When Sc incorporated on the Ga sublattice in D03 Fe3Ga (dopant: Sc, 25%) is calculated with PBEsol+SOC, the electronic density of states near the Fermi level (within about 0.4 eV) is 0.927 states/eV per atom, the net spin magnetic moment per cell is 25.57 μB, the highest spin magnetic moment among all atomic sites is 2.492 μB and the maximum absolute site-resolved orbital moment m_orb is 0.088 μB.
We ran DFT (r2SCAN) on H substituting for O in Zr3O (P6322) (1 in 6) and found that its a is 5.654 Å, its lattice parameter c is 5.201 Å, its mean dopant-site bond length (CN = 6) is 2.308 Å and its per-atom volume change ΔV/V0 is 0.218 %.
When Ba incorporated on the Sr sublattice in ordered Sr0.125Ca0.875 (Fm-3m) (site fraction 1/4) is calculated with r²SCAN-L, the electronic density of states near the Fermi level (within about 0.4 eV) is 1.204 states/eV per atom.
When the VNiSi(010) surface (Pnma) (slab thickness = 7.0 Å) is calculated with DFT (r2SCAN) (remark: doubtful), the E_vac − EF is 4.58 eV.
We ran r²SCAN+SOC on the (001) surface of Ba4AgGe (C2/c) (9.2 Å film) (remark: doubtful: it includes the strain energy of another functional's geometry) and found that its γ_surf is 0.45 J m-2.
When neutral Ag on the Al site in Zr2AgAl2 (P4/mbm) (40-atom cell, chemical potentials of the pure elements) is calculated with DFT (r2SCAN), the defect formation enthalpy ΔHf is 1.34 eV.
We ran hybrid DFT (HSE06) on the Mg3Ge2(101) surface (P43212) (slab thickness = 9.9 Å) (remark: doubtful: it includes the strain energy of another functional's geometry) and found that its γ_surf is 0.66 J m-2.
When Mn3InGaAl (Pm) is calculated with BEEF-vdW, the total magnetic moment per atom is 1.38 μB/atom.
We ran DFT-PBEsol on ScTiCu4Ga2 (P4/mmm) and found that its cell volume per atom is 14.3 Å³ per atom.
When the TiPd2(001) surface (I4/mmm) (slab thickness = 8.6 Å) is calculated with optB88-vdW, the E_vac − EF is 4.64 eV.
When a (110) film of Nb4W3Mo4 (roughly 9 angstroms thick, using the ordered phase's crystallographic axes, outermost tungsten atoms replaced by cobalt) is calculated with DFT-PBEsol, the average nearest-neighbor distance ⟨dNN⟩ is 2.594 Å, the z_max − z_min of the atomic positions is 7.957 Å and the separation between a replacement atom and the closest atom in the rest of the thin film is 2.430 Å.
When the (110) surface of LaYAuZn (P4mm) (5.1 Å film) is calculated with SCAN+rVV10, the E_vac − EF is 3.16 eV.